Task: estimate the HSE06 result for Sr2AlO3H in I4mm, no. 107 (biaxially strained by +3% in the (110) plane).
Answer: calculated band gap 5.16 eV

Q: What does r²SCAN give for Cs2PbBrI3 in Immm, no. 71 (+1.6% (001) biaxial strain, out-of-plane dimension fixed)?
A: The E(ε) − E(0) is 2.786 meV/atom and the average in-plane stress (σxx + σyy)/2 (tensile > 0) is 0.515 GPa.